Task: estimate the r2SCAN+rVV10 result for Sn$_{2}$KP$_{2}$ (R-3m).
Answer: visible light transmission (VLT) through a 10 nm film 40 %, hyperbolic window width 0.22 eV and mean imaginary dielectric constant ε₂ due to interband transitions at wavelengths of 800 to 2500 nm 5.2

Q: What does r2SCAN give for In3Ga4Sn4 (Amm2)?
A: The bulk resistivity times mean free path along the axis where the product is largest is 15.7 ×10⁻¹⁶ Ω m².

Q: What does r2SCAN + SOC give for Ba2GeAsN (P21/m)?
A: The VB spin splitting is 0.00 meV, the valence-band spin-splitting coefficient α is 0.00 eV Å, the SOC-induced conduction-band spin splitting is 0.00 meV and the spin-splitting coefficient α$_{CB}$ is 0.00 eV Å.

Q: What does HSE06 give for Co(PO4)(OH) (P-1)?
A: The calculated band gap E$_{g}$ is 2.04 eV.

Task: estimate the r2SCAN result for CrCeGe$_{3}$ (P6$_{3}$/mmc).
Answer: shortest Cr–Ge distance 2.54 Å and shortest Ce–Ge distance 3.09 Å

Task: estimate the r2SCAN+rVV10 shifted to the HSE06 gap result for PtSe$_{2}$O$_{5}$ (C2/c).
Answer: RI at 589 nm (almost normal to the bc plane) 2.13, refractive index along the b axis at 589 nm 2.17 and n at 589 nm along the indicatrix axis 5° from the crystallographic c axis 2.31

Q: What does r2SCAN give for Y2MgFe2 (P4/mbm)?
A: The ħω_p (intraband, unscreened) is 2.94 eV, the lowest-energy plasmon is 12.90 eV, the −ε$_{1}$/ε$_{2}$ at 633 nm is 0.26, the solar absorptance α$_{s}$ (opaque) is 42 %, the visible light transmission (VLT) through a 10 nm film is 27 % and the hyperbolic window width is 0.00 eV.

Task: estimate the r2SCAN+rVV10 shifted to the HSE06 gap result for YKSiSe$_{4}$ (P2$_{1}$).
Answer: refractive index at 589 nm nearly normal to the ab plane 2.36, refractive index along the b axis at 589 nm 2.44 and refractive index for 589 nm light polarised at an angle of 3° to the a-axis 2.50

Task: estimate the r2SCAN result for Cu₃SmPb₂Sr₂O₈ (P4/mmm, tetragonal).
Answer: m$_{h}$* (ab plane) 0.40 mₑ

Q: What does r2SCAN give for In$_{5}$IrY$_{3}$ (P-62m)?
A: The real relative permittivity (n² − k²) at 633 nm is 5.9 and the imaginary dielectric function ε$_{2}$(633 nm) is 20.

Task: estimate the HSE06 result for CaNi$_{3}$P$_{4}$O$_{14}$ (P2$_{1}$/c).
Answer: calculated minimum direct band gap 5.59 eV

Q: What does r2SCAN+rVV10 give for C$_{14}$H$_{14}$O$_{2}$S (Pc)?
A: The Pugh's ratio B/G is 1.83, the longitudinal sound velocity is 3.63 km s⁻¹, the sound velocity v$_{T}$ (shear mode) is 2.04 km s⁻¹, the average elastic wave velocity v$_{m}$ is 2.27 km s⁻¹, the Θ$_{D}$ is 323 K and the glass limit of κ$_{lat}$ is 0.98 W/(m K).

Task: estimate the r2SCAN result for Na$_{2}$S$_{5}$ (sodium pentasulfide) (Pba2).
Answer: S–S nearest-neighbor distance 2.06 Å and shortest Na–S distance 2.87 Å

Task: estimate the r2SCAN+rVV10 result for La$_{4}$CaTe$_{5}$ (I4/mmm).
Answer: mean imaginary dielectric constant ε₂ due to interband transitions at wavelengths of 800 to 2500 nm 6.9

Q: What does r2SCAN give for Y2Rh2Ir3B4 (Fmmm)?
A: The intraband plasma frequency is 3.06 eV, the v$_{F}$,rms is 4.20 ×10⁵ m/s, the resistivity–mean free path product (ρλ) is 23.9 ×10⁻¹⁶ Ω m², the ħω_p,min is 2.60 eV, the maximum plasma energy ħω_p is 3.79 eV and the resistivity scaling figure of merit ρλ for the best axis is 16.7 ×10⁻¹⁶ Ω m².

Q: What does r2SCAN shifted to the HSE06 gap give for HgY$_{2}$O$_{4}$ (C2/m)?
A: The refractive index along the b axis at 589 nm is 2.04, the refractive index for 589 nm light polarised at an angle of 55° to the a-axis is 2.07 and the n at 589 nm along the indicatrix axis 23° from the crystallographic c axis is 2.20.